Computed values

KPtIn₂ (Cmcm) | DFT (r2SCAN) | E_f -0.46 eV/atom
AuTaTe3 (Cmcm) | DFT-PBE | E_f -0.20 eV/atom
Ca2SeI2 (R-3m) | r²SCAN+rVV10 | E_f -2.03 eV/atom
Tl₃VO₄ (R3m) | DFT-PBE | E_f -1.54 eV/atom
NbOF₃ (I4̄) | r²SCAN+rVV10 | E_f -3.25 eV/atom
Y₂Pt₂AuPb₂ (P4̄m2) | DFT (r2SCAN) | E_f -0.81 eV/atom
Cu₂MnSiSe₄ (Pmn2₁) | DFT (r2SCAN) | E_f -0.51 eV/atom
Mn₃Cd₃As₂Te₃ (Imm2) | r²SCAN+rVV10 | E_f -0.41 eV/atom